[r²SCAN ΔSCF] InGaZnO₄ quenched into the amorphous state at 270 K ps⁻¹, O atom (neighbours Ga at 1.77 Å (which has 4 O), Ga at 1.79 Å (4 O); 2.89 Å from the defect) at an O vacancy holding one H (charge -1; as H on metal; the missing O was bonded to 2 In and 2 Ga; nearest metals Ga at 1.8 Å, Ga at 2.3 Å, In at 2.5 Å, Zn at 3.4 Å and In at 3.5 Å) (remark: not checked against measurements; a learned potential made the glass; the structure isn't a minimum in HSE06; it may ionize in a larger cell; metals trap two of the electrons, and in HSE06 such forms are almost never as stable as charge +1; includes a lasting rearrangement of the glass; without the cell's charged background, about 0.2 eV higher per unit of positive charge): core-level O 1s binding-energy shift (relative to its element's mean in the defect-free film) = -0.46 eV